DFT results

According to HSE06, a S_I center in H6AlO4I (space group #15) (1 in every 4 substituted) has an energy of substitution of 2.48 eV.

At the r²SCAN level, the Rb3AuSn4 (100) surface (space group #59) (10.6-Å-thick slab) shows an ionisation energy of 3.03 eV.

Experimentally, undoped RbCaF3 (Pm-3m) has a band gap of 10.9 eV. According to LAK, a Cs_Rb center in RbCaF3 (space group #127) (1 in every 6 substituted) has a calculated largest energy gap near the Fermi level of 7.360 eV and a calculated HOMO-LUMO gap of 7.360 eV.

At the TPSSh level, Ca3MgO4 (space group #65) shows a calculated largest energy gap near the Fermi level of 4.967 eV and a calculated HOMO-LUMO gap of 4.967 eV.

At the r²SCAN level, a Vac_As^{0} center (next to 3 Al and 1 Ga) in Ga2AlB2As5 (space group #160) (30-atom supercell, referenced to the pure elements) shows a ΔEf of 2.97 eV.

At the r²SCAN level, a Si_Bi center in K2AuBi (space group #63) (1 in every 8 substituted) shows a M_tot per cell of 1 μB and a largest local spin magnetic moment μ_spin of 0.211 μB.

At the PBEsol level, a Mg_Ba^{0} center in BaMg2Ag4Zn (space group #166) (32-atom supercell, referenced to the pure elements) shows a ΔEf of 1.37 eV.

At the r²SCAN+SOC level, TiPdAl (space group #194) shows a N(E) within ~0.2 eV of EF of 0.704 states/eV per atom.

At the HSE06 level, the IrCo (001) surface (space group #141) (9.3-Å-thick slab) (remark: doubtful) shows a vacuum work function of 5.05 eV.

At the PET-OMat-S (machine-learned potential) level, the DyNi2Si2 (100) surface (space group #139) (5.9-Å-thick slab) shows a surface formation energy of 1.65 J m⁻².

According to r²SCAN, the GaAlNP (110) surface (space group #26) (15.2-Å-thick slab) has an EA of 4.04 eV.

According to r²SCAN+D3(BJ), a nanosheet of NbO2I (space group #62) (N = 2 layers) has a freestanding-film absorptance A(589 nm) of 3.618 % and a freestanding-film absorptance A(193 nm) of 28.86 %.